Simulation summary

transition-state theory on r²SCAN+rVV10 predicts that the reaction HfCp2Me2 → Hf(C5H5)2Me* + Me* (HfCp2Me2 = bis(cyclopentadienyl)dimethylhafnium) at a full inhibitor layer of trimethoxy(propyl)silane (bound by Si(nPr)(OMe)3 → SiC5H13O2* + CH2O* + ½ H2; 2.0 per nm²) on clean W(110) surface (surface cell area 1.48 nm², p = 10 Pa) (remark: not checked against measurements; a product has no bond to the surface, and might desorb; an unconfirmed saddle; the inhibitors move aside, over an unknown barrier; with estimated vibrations) has a log10 of the reverse rate constant in s⁻¹ (250 °C) of 0.5.
transition-state theory on r²SCAN+rVV10 gives the reaction O-H* + Mo(NMe2)4 → O-Mo(NMe2)3* + HNMe2 (Mo(NMe2)4 = tetrakis(dimethylamido)molybdenum) at a full inhibitor layer of bis(dimethylamino)dimethylsilane (bound by SiMe2(NMe2)2 + H* → SiC4H12N* + C2H7N; 1.8 per nm²) on amorphous Al2O3 with 7.2 OH per nm² (1.11 nm² cell, gas at 10 Pa) (remark: not checked against measurements; from a constrained structure, not a true saddle; its electronic state is in doubt; one patch of a glass that a learned potential made; the slab has a lower form; with estimated vibrations) a log10 of the reverse rate constant in s⁻¹ (250 °C) of 12.6.
transition-state theory on r²SCAN+rVV10 gives the reaction RuEt(CO)2* + H2 → RuH(CO)2* + C2H6 on methylated amorphous SiO2 (a model of SiOCH), with 2.8 Si-CH3 and 1.4 OH per nm², carrying the product of O-H* + RuCpEt(CO)2 → O-RuEt(CO)2* + CpH (surface cell area 1.45 nm², p = 10 Pa) (remark: not checked against measurements; one patch of a glass that a learned potential made; the slab may have a lower form) a log10 of the reverse rate constant in s⁻¹ (250 °C) of 3.7 and a log10 of the reaction probability per collision (250 °C) of -3.7.
transition-state theory on rev-vdW-DF2//r²SCAN+rVV10 gives the reaction MoOCl4 → MoOCl3* + Cl* at a full inhibitor layer of butylphosphonic acid (bound by BuPO3H2 → PC4H10O3* + ½ H2; 5.9 per nm²), less one molecule per cell, on clean Mo(110) surface (surface cell area 1.54 nm², p = 10 Pa) (remark: not checked against measurements; a product has no bond to the surface, and might desorb; each molecule is taken to wait as the bound ion; from a constrained structure, not a true saddle; the inhibitors move aside, over an unknown barrier; the reference layer relaxed to a lower form; the top may be a constrained point on the way into the layer; with estimated vibrations) a log10 of the reverse rate constant in s⁻¹ (400 °C) of 2.6.
transition-state theory on rev-vdW-DF2//r²SCAN+rVV10 gives the reaction Ru(EtCp)* + H2 → RuH(EtCp)* + H* (with that H on an atom that held the fragment) on surface product of Ru(CpEt)2 + O-H* → O-Ru(CpEt)* + HCpEt on a-Ta₂O₅ with 4.7 OH sites per square nanometer (surface cell area 1.27 nm², p = 10 Pa) (remark: not checked against measurements; one patch of a glass that a learned potential made; the slab has a lower form) a log10 of the reverse rate constant in s⁻¹ (250 °C) of 8.7.
transition-state theory on optB88-vdW//r²SCAN+rVV10 predicts that the reaction HBpin → B(pin)* + H* (HBpin = pinacolborane) on clean Ru(0001) surface (surface cell area 1.01 nm², p = 10 Pa) (remark: r2SCAN+rVV10 missed its lab check on sticking probabilities; a higher saddle may lie on the way) has a log10 of the reverse rate constant in s⁻¹ (250 °C) of 11.9 and a log10 of the reaction probability per collision (250 °C) of 0.0.
transition-state theory on r²SCAN+rVV10 gives the reaction O-H* + MoCl5 → O-MoCl4* + HCl at a full inhibitor layer of bis(dimethylamino)dimethylsilane (bound by SiMe2(NMe2)2 + H* → SiC4H12N* + C2H7N; 2.0 per nm²) on amorphous TiO2 with 4.1 OH per nm² (1.46 nm² cell, gas at 10 Pa) (remark: not checked against measurements; one patch of a glass that a learned potential made; with estimated vibrations) a log10 of the reverse rate constant in s⁻¹ (400 °C) of 10.5 and a log10 of the reaction probability per collision (400 °C) of -1.7.
transition-state theory on rev-vdW-DF2//r²SCAN+rVV10 gives the reaction Ru(tmm)(CO)3 → Ru(tmm)(CO)2* + CO* (Ru(tmm)(CO)3 = tricarbonyl(trimethylenemethane)ruthenium) at a full inhibitor layer of ethanol (bound by EtOH → C2H5O* + ½ H2; 6.7 per nm²) on bare (100) face of TiN (surface cell area 1.78 nm², p = 10 Pa) (remark: not checked against measurements; with estimated vibrations) a log10 of the reverse rate constant in s⁻¹ (250 °C) of 0.4.
transition-state theory on HSE06-D3(BJ)//r²SCAN+rVV10 predicts that the reaction O-H* + Hf(OtBu)4 → O-Hf(OtBu)3* + tBuOH (Hf(OtBu)4 = tetrakis(tert-butoxo)hafnium) at a full inhibitor layer of butanethiol (bound by BuSH + OH* → C4H9S* + H2O; 3.3 per nm²) on amorphous HfO₂ with 6.7 OH per 100 Å² of surface (surface cell area 1.19 nm², p = 10 Pa) (remark: not checked against measurements; a surface atom is drawn up, over an unknown barrier; an unconfirmed saddle; one patch of a glass that a learned potential made; with estimated vibrations) has a log10 of the reverse rate constant in s⁻¹ (250 °C) of 10.0 and a log10 of the reaction probability per collision (250 °C) of -16.6.
transition-state theory on HSE06-D3(BJ)//r²SCAN+rVV10 gives the reaction N-H* + Ru(tmm)(CO)3 → N-Ru(CO)3(tmm·H)* (Ru(tmm)(CO)3 = tricarbonyl(trimethylenemethane)ruthenium) at a full inhibitor layer of butylamine (bound by BuNH2 → C4H11N*; 1.7 per nm²) on NH₂/NH-terminated amorphous Si₃N₄ (4.3 NH₂/nm², 4.3 NH/nm²) (surface cell area 1.16 nm², p = 10 Pa) (remark: not checked against measurements; a higher saddle may lie on the way; an unconfirmed saddle; its edge-sharing tetrahedra may be unusually reactive; one patch of a glass that a learned potential made; other bonds change too; the slab has a lower form; with estimated vibrations) a log10 of the reverse rate constant in s⁻¹ (250 °C) of -1.7.
transition-state theory on optB88-vdW//r²SCAN+rVV10 predicts that the reaction C6H13S* + H2 → HexSH + H* at a full inhibitor layer of hexanethiol (bound by HexSH → C6H13S* + ½ H2; 6.1 per nm²) on clean Cu(111) surface (surface cell area 1.48 nm², p = 10 Pa) (remark: r2SCAN+rVV10 missed its lab check on layers' densities and losses; a higher saddle may lie on the way) has a log10 of the reverse rate constant in s⁻¹ (250 °C) of 7.2 and a log10 of the reaction probability per collision (250 °C) of -15.3.